Simulation summary

1. BaNa3As2 [Immm, no. 71]: r²SCAN+rVV10 distance to the next valence band 0.00 eV
2. PtMgF6 [R-3, no. 148]: r2SCAN distance to the next valence band 0.07 eV